Simulation summary

Formula, Symmetry, System, Functional, Result
trigonal Ba2TeI2, P-3m1, -, r2SCAN+rVV10, bulk modulus 16 GPa
rhombohedral InScTe3, R3m, (0001) facet, r2SCAN meta-GGA, surface energy 0.08 J/m2
tetragonal SnZnK2Te4, I-42m, -, r2SCAN meta-GGA, energy of formation -0.78 eV/atom
rhombohedral IrMg3O6, R-3, (21-34) facet, r2SCAN meta-GGA, surface energy 1.39 J/m2
SrTe2, I4/mcm, (101) surface, r2SCAN meta-GGA, surface energy 0.43 J/m2
Ba2MgH6, P-3m1, "temperature: 300, mass of: H, mass: 16.0", "Boltzmann equation in r2SCAN, with H's mass set to 16", "share of the lattice thermal conductivity that is tunnelling between modes at 300 K by the Boltzmann equation in r2SCAN, with one element's mass changed 9.53 %; share of the heat-carrying phonons' scattering that is by four-phonon collisions at 300 K by the Boltzmann equation in r2SCAN, with one element's mass changed 6.8 %; free path beyond which half of the heat is carried at 300 K by the Boltzmann equation in r2SCAN, with one element's mass changed 15.2 nm; lattice thermal conductivity along a at 300 K by the Boltzmann equation in r2SCAN, with one element's mass changed 2.09 W/(m K); lattice thermal conductivity along b at 300 K by the Boltzmann equation in r2SCAN, with one element's mass changed 2.09 W/(m K); lattice thermal conductivity along c at 300 K by the Boltzmann equation in r2SCAN, with one element's mass changed 2.55 W/(m K)"
cubic Sc4C3, I-43d, -, r2SCAN+rVV10, shear modulus 74 GPa; Young's modulus 185 GPa
tetragonal CdHgMg2S4, I-42m, -, r2SCAN+rVV10 with independent particles and HSE06's gap, spread of the onset of absorption between polarisations 0.21 eV; electronic permittivity by independent particles 4.96; limiting solar efficiency of a film 500 nm thick 9.4 %; absorption coefficient at 589 nm 0.00 per μm
hexagonal HfCs6S4, P63mc, -, r2SCAN+rVV10, density 4.16 g/cm³; energy above competing phases 60 meV/atom; cohesive energy 3.47 eV/atom; states at Fermi level 0.65 per eV per atom
Y4NiS3, R-3m, -, r2SCAN meta-GGA, volume 21.5 Å³/atom
Ca2RhIrO6, C2/m, -, r2SCAN meta-GGA, density 6.98 g/cm³; cohesive energy 5.30 eV/atom
cubic Zn3CuTe4, P-43m, -, r2SCAN+rVV10, energy of formation -0.38 eV/atom
monoclinic BeSiAsP, Cc, -, an optimally tuned hybrid with spin-orbit coupling, computed band gap 1.82 eV
rhombohedral VHo3O6, R-3, -, r2SCAN meta-GGA, free path beyond which half of the heat is carried at 300 K by the Boltzmann equation in r2SCAN 31.2 nm; share of the heat-carrying phonons' scattering that is by four-phonon collisions at 300 K by the Boltzmann equation in r2SCAN 2.7 %
GaVO4, Cmcm, -, HSE06 hybrid DFT, lattice thermal conductivity along a at 300 K by the Boltzmann equation in HSE06 13.83 W/(m K); lattice thermal conductivity along b at 300 K by the Boltzmann equation in HSE06 10.52 W/(m K); lattice thermal conductivity along c at 300 K by the Boltzmann equation in HSE06 9.06 W/(m K); free path beyond which half of the heat is carried at 300 K by the Boltzmann equation in HSE06 45.2 nm; mean lattice thermal conductivity with one isotope of each element at 300 K by the Boltzmann equation in HSE06 11.19 W/(m K); share of the heat-carrying phonons' scattering that is by four-phonon collisions at 300 K by the Boltzmann equation in HSE06 3.9 %
monoclinic InMg2AgS4, Cm, pair: In Mg, "a learned potential, in random cells that it relaxed and DFT didn't", "ordering energy by a learned potential, in cells that it relaxed and DFT didn't 31 meV per atom"
orthorhombic Zn3Rb2SiP4, Ibam, -, r2SCAN+rVV10, bulk modulus 40 GPa
monoclinic TiHf3Pb4O12, Pm, -, "HSE06, of the electrons alone, at long wavelengths", refractive index 2.277; birefringence 0.052
tetragonal Al4RhMg2Ge2, I4/mmm, -, r2SCAN meta-GGA, plasma energy in r2SCAN 3.37 eV; resistivity at 300 K of a square wire 8 nm wide in r2SCAN 40.9 μΩ cm; phonon-limited resistivity at 77 K by Ziman's formula in r2SCAN 4.00 μΩ cm; Drude lifetime of the electrons at 300 K in r2SCAN 15.0 fs; rise of the phonon-limited resistivity with temperature at 300 K 0.378 % per K; ratio of the highest to the lowest resistivity by direction in r2SCAN 3.52
monoclinic Ti5Se8, C2/m, -, r2SCAN+rVV10, volume 20.6 Å³/atom
CaTaN2, R-3m, anion: N, r2SCAN meta-GGA, energy of hydrolysis to NH3 -1.88 eV per H₂O
hexagonal CuLa3GeSe7, P63, -, "AMSET without the carriers' screening of phonons (r2SCAN's bands fitted to HSE06's, with spin-orbit coupling)", mobility of electrons at 900 K by AMSET 5 cm²/(V s); peak power factor with electrons at 900 K by AMSET 5.2 μW/(cm K²); Seebeck coefficient with 10¹⁹ electrons per cm³ at 900 K by AMSET -456 μV/K; peak figure of merit with electrons at 900 K for an assumed lattice 0.40; mobility of electrons at 900 K by AMSET along the second-best axis 3 cm²/(V s); rate at which polar phonons scatter electrons in the pure crystal at 900 K 381.9 per ps
tetragonal Pd4Mg, I4/m, -, r2SCAN meta-GGA, volume 15.1 Å³/atom
D03 GaFe3, Fm-3m, -, r2SCAN meta-GGA, ratio of the second-greatest to the greatest of the three principal plasma energies 1; share of sunlight that a flat surface absorbs 38 %; transmittance of daylight through a film 10 nm thick 26 %; plasmonic quality −ε1/ε2 at 250 nm 0.129; reflectance at 250 nm 38 %; contrast of the reflectance between polarisations at 250 nm 0 points